Computed values

DFT-r2SCAN predicts that CoPdSn4 (P4/mmm) has a single-crystal elastic constant C11 of 134 GPa, a single-crystal elastic constant C12 of 68.8 GPa, a single-crystal elastic constant C13 of 63.1 GPa, a single-crystal elastic constant C33 of 136 GPa, a single-crystal elastic constant C44 of 34.9 GPa and a single-crystal elastic constant C66 of 43.2 GPa. DFT-r2SCAN predicts that SnAg3Sb (P21/m) has an electronic density of states at the Fermi level N(E_F) of 0.36 per eV per atom. DFT-r2SCAN predicts that Zr3Mg2Sc3 (Immm) has a single-crystal elastic constant C11 of 93.6 GPa, a single-crystal elastic constant C12 of 44.9 GPa, a single-crystal elastic constant C13 of 52.8 GPa, a single-crystal elastic constant C22 of 97.3 GPa, a single-crystal elastic constant C23 of 49.4 GPa and a single-crystal elastic constant C33 of 81.6 GPa. DFT-r2SCAN predicts that Sn2Al3CuY3 (P-62m) has an Y 4d projected DOS at the Fermi level (states/eV per Y atom) of 0.60, a Cu 3d projected DOS at the Fermi level (states/eV per Cu atom) of 0.13, an Al 3p projected DOS at the Fermi level (states/eV per Al atom) of 0.19, a Sn 5s projected DOS at the Fermi level (states/eV per Sn atom) of 0.015 and a Sn 5p projected DOS at the Fermi level (states/eV per Sn atom) of 0.25. r2SCAN + SOC gives BaAuSbTe3 (P21/m) a spin-orbit-induced spin splitting in the valence band of 0.00 meV, a valence-band spin-splitting constant of 0.00 eV Å, a spin-splitting energy ΔE (CB) of 0.00 meV and a CB spin-splitting coefficient α of 0.00 eV Å. DFT-r2SCAN predicts that GaPdTb (Pnma) (remark: metallic, and in good metals electrons carry most of the heat) has a Wiedemann–Franz estimate of κ_e at T = 300 K of 15 W/(m K), a K/μ of 4.07, a v_l of 3.81 km/s, a shear-wave speed c_s of 1.64 km/s, a v_m of 1.85 km/s, a T_Debye of 204 K and a minimum lattice thermal conductivity of 0.54 W/(m K). DFT-r2SCAN gives ordered Cs0.5Na0.5Au (Pnma) an avg. Bader charge (Cs) of 0.75 e, an avg. Bader charge (Na) of 0.81 e and an avg. Bader charge (Au) of -0.78 e. DFT-r2SCAN gives AgPt3 (Cmmm) an Ag-site V_zz of 3.54 ×10²¹ V/m² and an electric field gradient asymmetry η at the silver nucleus of 0.31.